Calculated properties

formula, space group, system, functional, remark, result
Si-rich a-SiN:H with 13 at.% H (Si52N56H16 model), -, "reaction Si-H + HBr → Si-Br + H2 of one molecule with one Si-H bond, at one 1.5 Å bond picked for a low transition state and for a low product, with the attacked Si bonded to 1 H, 2 N and 1 Si, and the leaving H to 1 Si", transition-state theory on r²SCAN+rVV10, not checked against measurements; the glass is a bond-switching model; no tunnelling or back reaction, "log10 of the pre-exponential factor in s⁻¹ at 25 °C, including the zero-point contribution 13.3; decadic logarithm of the rate coefficient in s⁻¹ for a molecule in the site neighbouring the bond at 400 °C 11.2; log10 per-bond rate (s⁻¹, equilibrated with 1 bar of gas, 400 °C) 6.0; log10 of the pre-exponential factor in s⁻¹ at 400 °C, including the zero-point contribution 13.4; decadic logarithm of the rate coefficient in s⁻¹ for a molecule in the site neighbouring the bond at 900 °C 12.2; log10 per-bond rate (s⁻¹, equilibrated with 1 bar of gas, 900 °C) 6.2"
cubic AlSc, "Pm-3m, No. 221", "isolated 1.18 nm thick (100) slab, 7-atomic-layer slab with two Al-terminated surfaces", RPBE on rescaled r²SCAN geometries, this method missed its lab check on elements' work functions, workfunction ϕ 3.74 eV
"scission of the Hf–O linkage in Hf(OH)3–OAl(OH)2(H2O) (cluster representing doped or mixed HfO2) by H2O2 in water, with no O–O cleavage of the etchant", -, "3 extra explicit H2O, [etchant] = 1 M, incoming ligand coordinates to the metal first", PBE0-D3(BJ)/SMD//B3LYP-D4, "this method missed its lab check; the change with temperature is unreliable; the metal has fewer neighbors than in many solids, so may react far more easily than its film; the metal may hold too few waters; ωB97M-V's barriers on metals are below measured ones; forms with a further bridge, which can be much lower, were left out", log10 of the pseudo-first-order Eyring rate constant per bond in s⁻¹ at 80 °C and 1 mol/L etchant 7.0
O vacancy with added NH near the interface of amorphous La2O3 on amorphous SiO2, -, "in the amorphous La2O3, 0.5 Å away from interface 1", r2SCAN, one site in one model; the glass itself may hold the carrier; the passivant doesn't stay bonded at the defect; includes a wider rearrangement of the stack; involves a charge at which the stack's own anions bond to each other; an unsure charge correction; its depth differs with its charge; the same calculation in HSE06 missed its lab check, "ε(+5/+3) − E_VBM, a-La2O3 0.86 eV"
"acetylacetone (enol) adsorbed on GaN(0001), with three Cl for every four top Ga atoms", -, 0.95 intact molecules per nm², r²SCAN+rVV10, not checked against measurements; the slab has an unscreened polarization field, E_ads (negative for stable adsorption) -0.48 eV
Pt2Si, I4/mmm, "free-standing 0.2 nm thick (112) film, 1 atomic layer", RPBE on rescaled r²SCAN geometries, not checked against measurements, E − E_bulk per atom at 0 K 1.285 eV/atom; excess energy per unit nominal surface area at 0 K 1.32 J/m²
corundum (Al2O3), -, "complex of a missing O atom and Zn incorporated on the Al sublattice, charge 0, spin 1/2, about C1 symmetry, nucleus: Al with 5 O at 1.80 to 1.96 Å, 3.33 Å from the atom with the most spin", DD-PBE0 on HSE06 geometries, -, ²⁷Al CQ 5.06 MHz; Voronoi atomic spin population ρ 0.105 electrons
amorphous In-Ga-Zn-O (In:Ga:Zn = 2:1:1), -, "Ga atom (bonded to 4 O; 1.80 Å from the defect) at an O vacancy (charge +2; the missing O was bonded to 2 Ga and 1 Zn; nearest metals Ga at 1.8 Å, Zn at 1.9 Å, Ga at 2.7 Å, Ga at 2.7 Å and Ga at 3.4 Å)", LAK on r²SCAN geometries, such values missed their lab check; a learned potential made the glass, ⁷¹Ga QCC (C_Q) 24.0 MHz
Ta(110) (clean surface), -, "ordered monolayer of the phosphonic acid C10H6F17O3P (R-PO(OH)2 → RPO3H* + ½ H2, R = 1H,1H,2H,2H-perfluorodecyl), 1-molecule cell, 3.26 molecules/nm²", r²SCAN+rVV10 on rev-vdW-DF2 geometries, this kind of calculation missed its lab check; such changes were mostly too negative, work function change upon coating -2.62 eV
H2O* → OH* + H* on Cp-precovered Ru(0001) (1.9 Cp/nm²), -, periodic surface cell of 1.59 square nanometres, r²SCAN+rVV10//rev-vdW-DF2, not checked against measurements, reaction energy for separately adsorbed reactants and products -0.62 eV
orthorhombic HfO2, "Pca21, No. 29", "W incorporated on the Hf sublattice, charge 0, spin 1, about C1 symmetry, nucleus: Hf with 7 O at 2.04 to 2.24 Å, 3.43 Å from the atom with the most spin", DD-PBE0 on HSE06 geometries, the electron may be partly the host's own, Voronoi atomic spin population ρ 0.004 electrons
β-Si3N4 (0001) facet functionalized with NH2 at 6.0/nm² and NH at 6.0/nm², -, "C atom (in a molecule with no bond to the surface; bonded to 2 C and Si) of intact adsorbed SiPh(OMe)3, adsorption density 0.67 nm⁻²", r²SCAN ΔSCF on r²SCAN+rVV10 geometries, "not checked against measurements; less sure, as electrons probably drifted into a level that the hole pulls down", core-level C 1s binding-energy shift (relative to C bonded to 2 C and Si in gaseous SiPh(OMe)3) -0.72 eV; final-state (screening) part of the C 1s shift (relative to C bonded to 2 C and Si in gaseous SiPh(OMe)3) -0.80 eV
formation of Si(NH2)4 and SiF(OH)3 from HF and Si(NH2)3(NHSi(OH)3) in an aqueous medium, -, "undissociated species, c = 1 mol/L, pure H2O as implicit solvent only", LC-ωPBE-D3(BJ)/SMD//B3LYP-D4, checked against only a few measurements; the continuum hydrates HF too weakly, ΔG_rxn at 25 °C -59.3 kJ mol⁻¹
amorphous In-Ga-Zn-O (In:Ga:Zn = 1:1:4), -, "Zn atom (bonded to 3 O; to 4 O without the defect; 2.24 Å from the defect) at an O vacancy (charge 0; the missing O was bonded to 1 Ga and 2 Zn; nearest metals Ga at 1.5 Å, Zn at 1.7 Å, Zn at 2.2 Å, Zn at 3.1 Å and Zn at 3.2 Å)", r2SCAN, not checked against measurements; a learned potential made the glass; with the core hole its sign may differ, initial-state ΔBE(Zn 1s) vs. the Zn mean in the defect-free film 0.84 eV; initial-state ΔBE(Zn 1s) vs. the same atom without the defect 0.71 eV
gas-phase dissociation Sc(allyl)3⁺ → Sc(allyl)2⁺ + allyl, -, -, ωB97M-V//ωB97X-D3(BJ), not checked against measurements, dissociation energy D_0 1.09 eV
ZB InP, -, "Os incorporated on the In sublattice, charge +1, atom: In with 4 P at 2.55 to 2.64 Å, 4.1 Å from the defect", HSE06 ΔSCF on r²SCAN geometries, "such values missed their lab check, which had only other elements; one k-point can split like atoms by about 0.3 eV", ΔBE(In 3d) vs. defect-free bulk 0.19 eV
added fluorine atom in amorphous TaC, -, "one amorphous cell, bottleneck saddle of the minimum-barrier percolation path, Ta 1.97 Å, Ta 2.12 Å, C 2.15 Å nearby, zero-point energy excluded", r2SCAN, not checked against measurements; an unconverged hop may be higher; for H in metallic glasses such barriers are mostly above the measured ones; a learned potential made the glass, "permeation activation energy (per atom, referenced to gas-phase F2) -0.19 eV"
HCOO on CO/Mo(321) at a precoverage of 9.0 CO/nm², -, periodic surface cell of 1.11 square nanometres, rev-vdW-DF2, "the layer rearranges into a higher form than its reference, and a lower one may exist; the layer has a lower arrangement that the search missed; the search may have missed a lower arrangement of the layer", shortest adsorbate-to-substrate O–Mo bond distance 2.15 Å; maximum O–C bond distance in the adsorbate 1.30 Å; carbon–hydrogen bond length in the adsorbate 1.10 Å
the reaction HCN* → CH* + N* on Al/Cu-terminated η2-CuAl(001) (axes b < c < a), -, -, harmonic transition-state theory on optB88-vdW//rev-vdW-DF2, "the same calculation in rev-vdW-DF2 missed its lab check on barriers; the barrier may be too low, as DFT didn't follow the whole path", "log10 kf(200 °C) in s⁻¹ -5.4; log10 kf(300 °C) in s⁻¹ -2.3; log10 kf(400 °C) in s⁻¹ 0.0; log10 kb (s⁻¹ per site, unit coverages) at 300 °C -2.6; log10 of the reactive sticking probability at 300 °C -6.0"
the reaction Ru(CO)4* → Ru(CO)3* + CO* on Ru/Si-terminated CsCl-type RuSi(110) precovered with 10.3 H per nm², -, 0.97 nm² cell, RPBE//rev-vdW-DF2, "the layer rearranges into a higher form than its reference, and a lower one may exist; only an estimate, as no saddle converged; the clean surface's value is doubtful", difference in gas-referenced transition-state energy between the covered and clean surfaces (covered − clean) 0.31 eV
silicon grain-boundary diffusion along the CSL Σ5 (310)[001] symmetric tilt boundary in face-centred cubic iridium, -, -, RPBE, the same calculation in r2SCAN missed its lab check, "energy of substitutional Si relative to the lowest-energy Si configuration there 0.05 eV; energy of the Si–vacancy complex on Ir sites above the most stable Si configuration there 1.15 eV; interstitial or interstitialcy Si defect energy, with the most stable Si state there as zero 0.00 eV"
decomposition of SiH4* to SiH3* + H* over silicon-terminated tetragonal MoSi2(112) with preadsorbed chlorine (8.1 atoms/nm²), -, periodic surface cell of 1.24 square nanometres, r²SCAN+rVV10//rev-vdW-DF2, "the same calculation in rev-vdW-DF2 missed its lab check on clean surfaces' barriers; the surface itself rearranges; the layer has a lower arrangement that the search missed; the layer rearranges into a higher form than its reference, and a lower one may exist; may include a further rebuilding of the surface; a lower path, on which other bonds change too, may exist", barrier height from the adsorbed reactant to the transition state 1.15 eV
amorphous InGaZnO4, -, "O atom (neighbours Ga at 1.87 Å (which has 4 O), Zn at 1.95 Å (4 O), Zn at 2.24 Å (5 O), In at 2.26 Å (6 O); 2.58 Å from the defect) at an O vacancy (charge +2; the missing O was bonded to 1 In, 1 Ga and 2 Zn; nearest metals Zn at 2.2 Å, Zn at 2.4 Å, Ga at 2.5 Å, In at 2.6 Å and Ga at 3.5 Å)", HSE06 ΔSCF on r²SCAN geometries, "not checked against measurements; a learned potential made the glass; without the cell's charged background, about 0.2 eV higher per unit of positive charge", O 1s core-level binding energy shift relative to the O average in the defect-free film 0.48 eV
Zn2SnO4 (P4122) with Hf on 6.25% of the Zn sites (1.5×10²¹ cm⁻³), -, "periodic array of neutral dopants, site beside 6 O, at the undoped r2SCAN lattice, site symmetry 2, no spin-orbit coupling", LAK on r²SCAN geometries, "not checked against measurements; another form is close in energy, and other methods may prefer it", centroid of the Hf d resonance in the conduction band with respect to the VBM 5.60 eV; lower edge of the Hf d level in the conduction band relative to the VBM 4.92 eV; upper edge of the hafnium d resonance in the conduction band with respect to the valence-band maximum 6.29 eV; fractional occupancy f of the Hf d resonance in the conduction band 0.0 %; fraction of the conduction-band Hf d level localized on Hf 42 %
gaseous ZrH3, -, name: zirconium trihydride, binary-encounter-Bethe (BEB) theory on G0W0 levels//ωB97X-D3(BJ), not checked against measurements, maximum total ionisation cross section by electron impact 7.32 Å²; electron energy E_max at peak ionization cross section 56 eV
cubic BN, -, "Mn incorporated on the B sublattice, total magnetic moment 4 μB for q = 0 and 5 μB for q = -1", r2SCAN, -, mass-weighted displacement ΔQ between charge states 0 and -1 0.61 amu^½ Å; maximum displacement of any atom between the q = 0 and q = -1 geometries 0.06 Å
the reaction SiH2I2* → SiH2I* + I* on Si-terminated tetragonal WSi2(112) precovered with 6.4 Br per nm², -, 1.24 nm² cell, r²SCAN+rVV10//rev-vdW-DF2, "the same calculation in rev-vdW-DF2 missed its lab check on clean surfaces' barriers; the layer has a lower arrangement that the search missed; the surface itself rearranges; the layer rearranges into a higher form than its reference, and a lower one may exist", "transition-state level on the energy profile, with the gas-phase reactant as zero 1.53 eV"
in-plane migration of the substitutional Sn plus Ni-site vacancy pair along the Σ3 (112)[1-10] symmetric tilt boundary of NiAl with the CsCl structure, -, -, RPBE, not checked against measurements, defect segregation energy with respect to bulk NiAl (negative = bound) -1.21 eV
(111) surface of SrF2, -, "reaction Sr(py)* + pyridine(g) → Sr(py)2* (py = pyridine) at a top Sr atom (originally bonded to 7 F), in-plane supercell area: 1.29 nm2", ωB97M-V//r²SCAN+rVV10, not checked against measurements; a state may be metastable; crowded by its periodic images, reaction energy ΔE for taking up the ligand -0.38 eV
hexagonal TaB2, "P6/mmm, No. 191", "Rh diffusion by exchange with a vacancy, replacing tantalum, with a tantalum-site vacancy as its partner", PBEsol on r²SCAN geometries, not checked against measurements; activation energies built on it missed their lab check, "migration barrier within the (001) plane 4.90 eV; Em (3D), upper bound 8.12 eV; highest saddle-point energy for solute jumps, relative to the most stable solute–vacancy pair 1.50 eV"
gaseous SnMe3(dmp), -, name: (3-dimethylaminopropyl)trimethyltin, G0W0@ωB97X-D3(BJ)//ωB97X-D3(BJ), -, "ionization energy of occupied level 1, counted from the highest, degenerate levels grouped 8.6 eV"
cubic MgO, "Fm-3m, No. 225", "complex of a missing Mg atom and Ga incorporated on the Mg sublattice, charge +1, spin 1, about C2v symmetry, nucleus: Mg with 6 O at 2.04 to 2.15 Å, 2.15 Å from the atom with the most spin, mean of 4 alike", PBEsol on HSE06 geometries, the isotropic part lacks core polarization, ²⁵Mg isotropic hyperfine coupling constant 1.13 MHz; anisotropic ²⁵Mg hyperfine coupling constant b (A∥ = a + 2b) -0.04 MHz